First-principles data

According to DFT-r2SCAN, MgPd<sub>6</sub>Au<sub>8</sub> (#148) has a number of electrons in occupied 4d states per Pd atom of 9.5, a barycentre of the filled part of the Pd 4d band referenced to the Fermi energy of -2.04 eV, a number of electrons in occupied 5d states per Au atom of 9.7 and a barycentre of the filled part of the Au 5d band referenced to the Fermi energy of -4.13 eV.

At the r2SCAN+rVV10 level, Pb<sub>7</sub>Bi<sub>4</sub>Se<sub>13</sub> (#12) shows a number of electrons in occupied 6s states per Pb atom of 1.9, a Pb 6s-band center vs. VBM (occupied states) of -7.34 eV, a number of electrons in occupied 6p states per Pb atom of 1.6, a number of electrons in occupied 6s states per Bi atom of 2.0, a Bi 6s-band center vs. VBM (occupied states) of -10.46 eV and a number of electrons in occupied 6p states per Bi atom of 2.3.